Simulation summary

r2SCAN predicts that molybdenum(VI) sulfide (MoS3) (Imma) has an a-axis lattice constant of 6.830 angstrom, a unit-cell edge length b of 8.056 angstrom, a unit-cell edge length c of 5.608 angstrom, a density ρ of 4.136 g/cm³, a mean nearest-neighbor separation of 2.237 angstrom and a shortest Mo–neighbor distance in the first coordination shell of 2.324 angstrom.

PBEsol gives KYS2 (R-3m) an a-axis lattice constant of 3.995 angstrom, a density ρ of 3.186 g/cm³, a mean nearest-neighbor separation of 2.841 angstrom and an Y–neighbour distance averaged over the 6 closest atoms of 2.738 angstrom. As measured, it has a = 4.022 Å (α-NaFeO2 type, X-ray diffraction).

r2SCAN predicts that molybdenum monoarsenide (MoAs) (P-6m2) has an a-axis lattice constant of 3.349 angstrom, a unit-cell edge length c of 3.324 angstrom, a density ρ of 8.788 g/cm³, a mean nearest-neighbor separation of 2.550 angstrom and an As–neighbour distance averaged over the 6 closest atoms of 2.550 angstrom.

PBEsol gives ZnAuNd2Si2 (P-6m2) (at p = 2 GPa) an a-axis lattice constant of 4.235 angstrom, a unit-cell edge length c of 7.953 angstrom, a density ρ of 8.162 g/cm³, a mean nearest-neighbor separation of 2.675 angstrom, a shortest Si–neighbor distance in the first coordination shell of 2.445 angstrom and a maximum first-shell Si–neighbour separation r_max of 2.445 angstrom.

r2SCAN predicts that Si2Ge3C (Imm2) has an a-axis lattice constant of 3.681 angstrom, a unit-cell edge length b of 11.12 angstrom, a unit-cell edge length c of 5.241 angstrom, a density ρ of 4.430 g/cm³, a mean nearest-neighbor separation of 2.141 angstrom and a shortest C–neighbor distance in the first coordination shell of 2.000 angstrom.

PBEsol gives phosphorus(III) oxide (P2O3) (Fdd2) (remark: doubtful) an a-axis lattice constant of 5.208 angstrom and a unit-cell edge length c of 8.351 angstrom.

r2SCAN gives Cs2HfCl4Br2 (C2/m) (+2% biaxial strain in the (100) plane) an a-axis lattice constant of 12.81 angstrom, a unit-cell edge length b of 7.580 angstrom, a unit-cell edge length c of 6.313 angstrom, a density ρ of 4.043 g/cm³, a mean nearest-neighbor separation of 2.772 angstrom and a shortest Br–neighbor distance in the first coordination shell of 2.626 angstrom.

r2SCAN gives Ta6CN2 (P312) an a-axis lattice constant of 5.324 angstrom, a unit-cell edge length c of 4.920 angstrom, a density ρ of 15.48 g/cm³ and a mean nearest-neighbor separation of 2.161 angstrom.